Simulation summary

| Compound | Symmetry | Case | Theory | Remark | Heat of formation [eV per atom] |
|---|---|---|---|---|---|
| Zr2MnS4 | No. 227 | ferromagnetic | HSE06 | doubtful: it includes the strain energy of another functional's geometry | -1.5 |
| TaSn2 | No. 180 | - | PET-OMAD-S (machine-learned potential) | - | 0.0 |